Calculated properties

Q: What does r²SCAN+U+rVV10 give for KCoRhCl₆ in C2?
A: The spin splitting between the valence band edges is 0.04 eV and the opposite-spin conduction band edge above the CBM is 0.01 eV.

Q: What does r²SCAN+rVV10 give for K₂Pb₃Cl₈ in C2/m?
A: The energy above the convex hull is 71 meV atom⁻¹, the atomisation energy per atom is 3.33 eV per atom, the ρ is 3.68 g/cm^3 and the energy of formation including the spin-orbit interaction is -1.592 eV per atom.

Task: estimate the r2SCAN result for KRaCuF6 in P312.
Answer: magnetic moment per atom 0.0 μ_B/atom

Task: estimate the r2SCAN result for B20 PtAl in P2₁3.
Answer: bare plasma frequency ω_pl 2.91 eV, Fermi-surface rms average of v_F 5.85 ×10⁵ m/s and ρ_0λ product 37.0 ×10⁻¹⁶ Ω m²

Task: estimate the r²SCAN+rVV10 result for CsRbPdS₂ in Imm2.
Answer: per-atom electron population of the occupied S(3p) states 4.9 and band center ε_3p − E_VBM of occupied S states -2.39 eV

Q: What does r²SCAN+rVV10 give for Na3PaCl7 in Cm?
A: The volume is 26 A^3/atom.

Q: What does r2SCAN give for ordered AuIn₀.₅Ga₀.₅O₃ in C2/c?
A: The Ga–O nearest-neighbor distance is 1.95 Å, the Au–O nearest-neighbor distance is 1.98 Å and the In–O nearest-neighbor distance is 2.15 Å.

Q: What does r²SCAN+rVV10 give for CaSc₂Po₄ in P2/m?
A: The average electron effective mass is 0.47 mₑ.

Task: estimate the r2SCAN result for Sc2Hf2Sn2N in I4/mmm.
Answer: small-sphere absorption in water over the 400–700 nm range 16 μm²/μm³ and small-sphere absorption in water over the 700–1350 nm range 6.2 μm²/μm³

Task: estimate the r2SCAN result for FrTcF₈ in P4/nmm.
Answer: V_zz at the Fr nucleus 18.5 ×10²¹ V/m², quadrupole asymmetry parameter for francium 0.00, V_zz at the Tc nucleus 10.6 ×10²¹ V/m², quadrupole asymmetry parameter for technetium 0.00, magnitude of the Tc quadrupole coupling constant 33.1 MHz and highest nuclear quadrupole resonance frequency of technetium 5.51 MHz

Task: estimate the r2SCAN result for PuBO₃ in P2₁/m.
Answer: volume 12 A^3/atom

Q: What does r2SCAN give for ordered BaZn₂Ga₀.₅Al₁.₅ in P4̄m2?
A: The formation energy per atom is -0.3 eV per atom.

Q: What does r2SCAN give for Sr₂Pd₅As₄ in Fmmm?
A: The Bader partial charge averaged over Sr sites is 1.47 e, the Bader partial charge averaged over Pd sites is -0.33 e and the Bader partial charge averaged over As sites is -0.32 e.

Task: estimate the r²SCAN+rVV10 result for La4YS7 in Cm.
Answer: per-atom electron population of the occupied La(5d) states 1.8, per-atom electron population of the occupied La(4f) states 0.2, occupied La 4f band center relative to the Fermi level -3.36 eV, per-atom electron population of the occupied Y(4d) states 1.8, per-atom electron population of the occupied S(3p) states 4.6 and occupied S 3p band center relative to the Fermi level -3.98 eV

Q: What does r²SCAN+U give for Ra₂V₃HP₆O₂₂ in P1̄?
A: The average Bader volume per Ra atom is 28.8 Å3, the average Bader volume per V atom is 7.9 Å3, the average Bader volume per H atom is 1.0 Å3, the average Bader volume per P atom is 2.8 Å3 and the average Bader volume per O atom is 15.6 Å3.

Task: estimate the r2SCAN result for Zr₃TaAl₂C₂ in P3m1 (remark: metallic, and in good metals electrons carry most of the heat).
Answer: K/μ 1.39, longitudinal wave velocity 6.54 km s⁻¹, speed of sound (transverse waves) 3.96 km s⁻¹, average sound velocity 4.38 km s⁻¹, Debye temperature 512 K and lower limit of lattice thermal conductivity 1.2 W m⁻¹ K⁻¹